First-principles data

| Formula | Symmetry | Case | Theory | Remark | Result |
|---|---|---|---|---|---|
| HfSrO₂ | No. 160 | - | MACE-MPA-0 (machine-learned potential) | - | elastic constant C44 26.74 GPa; Poisson's ratio (Hill average) 0.354; longitudinal speed of sound in a polycrystal 3.842 km/s; transverse speed of sound in a polycrystal 1.824 km/s; elastic Debye temperature 233.3 K |
| vanadium(II) fluoride | No. 136 | biaxial ε_∥ = -1%, (001) plane | HSE03 | - | calculated band gap 2.77 eV |
| YCu4Al8 | I4/mmm | - | DFT-LDA | - | density of states within about 0.4 eV of the Fermi level 0.279 states/eV per atom |
| HfSiCSn | No. 156 | - | rSCAN | doubtful: it includes the strain energy of another functional's geometry | formation energy 0.51 eV/atom |